Computed values

At the r2SCAN+rVV10 level, bis(ethylcyclopentadienyl)ruthenium adsorbed on a full inhibitor layer of butyl(dimethylamino)dimethylsilane (bound by SiMe2(nBu)(NMe2) → SiC8H20N* + ½ H2; 1.9 per nm²), less one molecule per cell, on bare ruthenium(0001) (1.57 nm² cell) (remark: the inhibitors move aside, over an unknown barrier) shows a shortest Ru(molecule)–Ru(surface) distance of 2.56 Å, a Ru height of the precursor above the pristine layer's top heavy atom of -4.8 Å and a Q_Bader(adsorbate) of -0.28 e.